First-principles data

r²SCAN+rVV10 predicts that ordered KTe0.5Se1.5 (space group P2_1/c, #14) has a volume of 34.5 Å³/atom. r²SCAN+rVV10 predicts that RbNa3Ag2Sb2 (space group Pm) has a volume of 28.8 Å³/atom. r2SCAN predicts that V5Ni2Rh5 (space group C2/m, #12) has a volume of 12.9 Å³/atom. r2SCAN gives ZrVPd6 (space group P4/mmm) a volume of 15.3 Å³/atom.